According to PBEsol, Au3K2 (Immm, no. 71) has a density of states within about 0.2 eV of the Fermi level of 0.208 states/eV per atom. According to PBEsol, the (001) face of Al2Cu3 (C2/m, no. 12) (d_slab = 10.3 Å) has a mean distance to the nearest neighbour of 2.453 Å, a distance between the film's outermost nuclei of 7.996 Å and a shortest distance between two atoms of 2.392 Å. At the PBEsol level, the (0001) face of SnCu3 (P63/mmc, no. 194) (d_slab = 4.3 Å) shows a density of states within about 0.2 eV of the Fermi level of 0.509 states/eV per atom. At the PBE level, In2NiLi3Mg2 (P-4m2, no. 115) shows a density of 4.287 g/cm³, a mean distance to the nearest neighbour of 2.781 Å, a lattice constant a of 4.556 Å, a lattice constant c of 6.675 Å, a mean distance from Ni to its 8 nearest neighbours of 2.754 Å and a mean distance from Li to its 8 nearest neighbours of 2.850 Å. At the r2SCAN level, manganese phosphorus trisulfide (C2/m, no. 12) shows a calculated widest gap near the Fermi level of 1.731 eV and a calculated gap between filled and empty levels of 1.731 eV. In the lab, MnPS3 (C2/m) shows a band gap of 3.0 eV (monoclinic). At the PBE level, a neutral Al vacancy in Ag2GaAlSe4 (I-4) (32-atom cell, from the pure elements) (remark: doubtful: it includes the strain energy of another functional's geometry) shows a formation energy of 3.6 eV. According to PET-OMAD-S (machine-learned potential), the (001) surface of W2MoSi6 (Fmmm) (13.7 Å film) has a surface energy of 2.2 J/m2. According to PBE, TiSi2O6 (C222) has a lattice constant a of 5.178 Å, a lattice constant b of 9.491 Å and a lattice constant c of 5.856 Å.